crystal  system  method  remark  result
Al0.25Ga0.75N/GaN(0001) with the Al0.25Ga0.75N coherently strained to the substrate  Ga atom (bonded to 4 N at 1.94 to 1.96 Å; 3.4 Å from the defect's centre; 1.6 Å into the Al0.25Ga0.75N from the interface at the Ga face (0001) of GaN) at interstitial H (charge +1; 2.7 Å into the Al0.25Ga0.75N from the interface at the Ga face (0001) of GaN) in a stack  PBEsol ΔSCF on HSE06 geometries  atoms' shifts narrowly missed their lab check; one small model of the interface; the alloy is an ordered stand-in  Ga 2p binding energy shift with respect to the same atom without the defect 0.29 eV; initial-state contribution to the Ga 2p core-level shift relative to the same atom without the defect 0.28 eV; final-state component of the Ga 2p CLS vs. the same atom in the defect-free cell 0.01 eV
gaseous [(InBr3)2]⁻  doublet, anion of: indium tribromide dimer  ωB97X-D3(BJ)  -  In–In separation 3.866 Å; shortest In–Br interatomic distance 2.463 Å
Sc-doped polar orthorhombic Hf0.5Zr0.5O2 (Pca2₁) with Sc on 6.25% of cation sites and charge-compensating vacancies on 1.56% of O sites  stress-free, Hf15Zr15Sc2O63 SQS supercell, one configuration  HSE06 hybrid DFT  -  εr^S (static, mean) 22.4; ε11^S (static, a = long axis) 19.5; εb at fixed strain (static) 23.7; static k value along the polar c axis at fixed strain 24.2
OH-terminated amorphous HfO2 (6.7 OH nm⁻²)  reaction Hf(NMe2)4 → HfC8H24N4(H)* (in which the surface's O-H bond parts, with what it took from the surface in brackets; Hf(NMe2)4 = tetrakis(dimethylamido)hafnium) at a full inhibitor layer of methanethiol (bound by MeSH + OH* → CH3S* + H2O; 3.3 per nm²), 1.19 nm² supercell  r2SCAN+rVV10  not checked against measurements; from a constrained structure, not a true saddle; one patch of a glass that a learned potential made  ETS relative to the separated reactants -1.29 eV; change in transition-state energy on inhibition, inhibited minus uninhibited, most favourable site on each surface 1.16 eV